First-principles data

Task: estimate the GGA-PBEsol result for CdHgZn₃Te₅ in R3m.
Answer: lowest optical phonon at the zone centre (negative if imaginary) 20.13 cm⁻¹ and lattice thermal conductivity across the c axis at 300 K 3.085 W/(m K)

Task: estimate the GGA-PBEsol result for AgAlSe₂ (silver aluminium selenide) in P3m1 (uniaxial [11̄00] strain of -1.5%).
Answer: lowest optical phonon at the zone centre (negative if imaginary) 50.24 cm⁻¹

Task: estimate the GGA-PBEsol result for Sn₃As₂SeS₅ in P1 (+1% equibiaxial strain in (010), other strain components zero).
Answer: lowest optical phonon at the zone centre (negative if imaginary) 36.83 cm⁻¹

Q: What does r2SCAN meta-GGA give for Mg2CdSc6Ga3 in Cmmm?
A: The lowest optical phonon at the zone centre (negative if imaginary) is 52.21 cm⁻¹.

Task: estimate the r2SCAN meta-GGA result for GeTe₂ (germanium ditelluride) in P3̄m1 (in the unit cell of PtTe₂).
Answer: lowest optical phonon at the zone centre (negative if imaginary) 114.1 cm⁻¹

Task: estimate the GGA-PBEsol result for Hf2BSe in R3m.
Answer: lowest optical phonon at the zone centre (negative if imaginary) 134.4 cm⁻¹, resistivity from phonons at 300 K (in the basal plane) 24.96 μΩ cm, resistivity from phonons at 300 K (along c) 74.24 μΩ cm, electron-phonon coupling constant λ 0.371 and electrons' mean free path at 300 K 5.358 nm

Q: What does DFT-LDA give for Zr₃Te₂Se in R32?
A: The lowest optical phonon at the zone centre (negative if imaginary) is 114.1 cm⁻¹.

Q: What does r2SCAN meta-GGA give for Al₃GaO₆ in Pc (uniaxial [010] strain of -2%)?
A: The lowest optical phonon at the zone centre (negative if imaginary) is 174.6 cm⁻¹, the mean electronic relative permittivity is 3.421 and the long-wavelength refractive index (mean over directions) is 1.850.

Task: estimate the PBE0-1/3 result for SrSnSeO6 in P312.
Answer: lowest optical phonon at the zone centre (negative if imaginary) 128.0 cm⁻¹

Task: estimate the GGA-PBEsol result for HfNb₂Mo₃ in P4/mmm.
Answer: lowest optical phonon at the zone centre (negative if imaginary) 59.19 cm⁻¹, resistivity from phonons at 300 K (in the basal plane) 9.895 μΩ cm, resistivity from phonons at 300 K (along c) 14.53 μΩ cm, electron-phonon coupling constant λ 0.538 and electrons' mean free path at 300 K 6.584 nm

Q: What does HSE06 hybrid DFT give for Ba4Ag in Pm-3m?
A: The lowest optical phonon at the zone centre (negative if imaginary) is 35.66 cm⁻¹.

Q: What does rev-vdW-DF2 give for Nb₇Au in P4/mmm?
A: The lowest optical phonon at the zone centre (negative if imaginary) is 94.20 cm⁻¹.